CaMg9Ag2 [I41/amd]
functional: DFT-r2SCAN
ΔH$_{f}$: -0.1 eV per atom